Simulation summary

Task: estimate the r2SCAN result for an In₃Al₂NP₄(010) slab (Cm) (5.9-Å-thick slab).
Answer: VBM depth below vacuum 5.5 eV